Computed values

GGA-PBEsol run on TaVS5 (space group Pm) finished: volume per atom = 20.0 Å³/atom
PBE0@PBE run on monoclinic Cd5MgS6 (space group Cm) finished: calculated lowest direct band-gap energy E_dir = 3.078 eV
GGA-PBE run on SrAl2ZrO6 (space group Imm2), at 1.5 GPa finished: lattice constant a = 5.348 Å, lattice constant b = 7.489 Å, length of lattice vector c = 5.259 Å, ρ = 5.185 g/cm³, mean nearest-neighbour distance = 1.969 Å, shortest Al nearest-neighbour distance = 1.850 Å
r2SCAN meta-GGA run on Ni8Ge3Si (space group Pmm2), +1.5% uniaxial strain along [010] finished: lattice constant a = 3.943 Å, lattice constant b = 5.086 Å, length of lattice vector c = 6.821 Å, ρ = 8.685 g/cm³, mean nearest-neighbour distance = 2.349 Å, shortest Ge nearest-neighbour distance = 2.268 Å
SCAN run on CuIn4AuSn4 (space group C2), +0.75% biaxial strain in the (001) plane (remark: doubtful: the k-mesh, or the interpolation on it, may be too coarse) finished: near-Fermi-level density of states (DOS, window half-width ≈ 0.2 eV) = 0.355 states/eV per atom
r²SCAN+D3(BJ) run on GaSe, freestanding sheet finished: electron affinity = 3.49 eV
HSE06@PBE run on Li5Cl4Br (space group Immm), +2.4% biaxial strain in the (010) plane finished: calculated band gap = 6.72 eV
DFT-LDA run on hexagonal AgGa4 (space group P-6m2) finished: near-Fermi-level density of states (DOS, window half-width ≈ 0.2 eV) = 0.322 states/eV per atom